free-standing (111) slab of polar orthorhombic (Pca21) Hf0.5Zr0.5O2 with 5 cation layers, polarization along c, alternating Hf and Zr planes, 4 O per 45 Å² cell on each surface replaced by 2 F each
functional: r2SCAN+rVV10
remark: not checked against measurements; includes the effect of the field from its faces' net charge
excess stress per surface in the direction of the 7.14 Å cell edge (positive values tensile): -0.28 N/m
half the slab's total excess 2D stress perpendicular to the 7.14 Å lattice vector (tensile positive): 0.30 N/m
per-face excess shear stress magnitude along the 7.14 Å cell vector: 0.24 N/m